DFT results

LiH₂N (P4̄2₁m, tetragonal)
functional: PBE+D3(BJ)
E_form: -0.56 eV/atom
observed: LiH2N (I-4): formation enthalpy -43.5 kcal/mol (298 K)

ZrCo₆Ge₃Si₃ (P6̄m2, hexagonal), +2.4% biaxial strain in the (0001) plane
functional: r2SCAN
calculated E_g: 0.00 eV

α-WSnO₄, -2.4% biaxial strain in the (010) plane
functional: r2SCAN
hole effective mass m_h* harmonically averaged over directions: 1.010 mₑ
strain energy: 10.14 meV/atom
mean in-plane normal stress in the tension-positive convention: -4.859 GPa

Ga₅Al₃P₄As₄ (Cm, monoclinic)
functional: PBEsol
remark: without LO-TO splitting
top zone-centre optical mode: 423 1/cm

ScIn2GaO6 (R3), -1.5% biaxial strain in the (0001) plane
functional: MACE-MPA-0 (machine-learned potential)
strain energy: 5.810 meV/atom
mean in-plane normal stress in the tension-positive convention: -5.189 GPa

ordered WSe₁.₅Te₀.₅ (Pmm2, orthorhombic)
functional: PET-OMat-S+D3(BJ) (machine-learned potential)
B_0: 53 GPa

ordered Sn₀.₅Si₀.₅O₂ (P2₁2₁2, orthorhombic)
functional: PBEsol
ρ_calc: 5.989 g cm⁻³
mean NN distance: 1.829 angstrom
cell parameter a: 4.369 angstrom
length of lattice vector b: 4.913 angstrom
c-axis lattice parameter: 5.446 angstrom
average distance from the Sn site to its 6 nearest neighbors: 2.042 angstrom

Al₂CoCu (P4/mmm, tetragonal), +0.8% uniaxial strain along [110]
functional: MACE-MPA-0 (machine-learned potential)
frequency of the lowest Γ-point optical mode (negative values denote imaginary frequencies): 129.0 1/cm

NaSb (P4/mmm)
functional: PBE
remark: without LO-TO splitting
top zone-centre optical mode: 168 1/cm

LaAlTe3 (I-4m2)
functional: PBE+D3(BJ)
remark: without LO-TO splitting
top zone-centre optical mode: 308 1/cm

GaAl2BP4 (Pm), +1% biaxial strain in the (001) plane
functional: PBE
longest P–neighbour distance in the first coordination sphere: 2.446 angstrom
out-of-plane strain normal to (001): -0.813 %

K₄CdP₂ (R3̄m, rhombohedral), +1.6% uniaxial strain along [11-20], other dimensions held
functional: PBEsol
electron effective mass m*: 0.26 mₑ

RuVO₄ (Cmmm, orthorhombic)
functional: SevenNet-0 (machine-learned potential)
remark: doubtful: it relaxed to a cell whose proportions differ from the given one's by over 8%
cell volume per atom: 10.6 A^3/atom

fluorite TiO2 (Fm-3m)
functional: PBEsol
hole effective mass m_h* harmonically averaged over directions: 0.569 mₑ
observed: TiO2 (anatase, I41/amd): hole mass 0.8 m_e

Sc₃InAlN₅ (I4mm, tetragonal)
functional: LDA
remark: doubtful: it includes the strain energy of another functional's geometry
E_form: -1.67 eV/atom

Li₃Fe₃PdO₈ (R3̄m, rhombohedral), +0.8% biaxial strain in the (0001) plane
functional: AM05+U
magnetic moment: 1.00 Bohr magnetons per atom